Ge₂(SO₃)(SeO₃)₃ (No. 148), (101̄1) surface plane
functional: r2SCAN+rVV10
specific surface energy: 0.95 J/m^2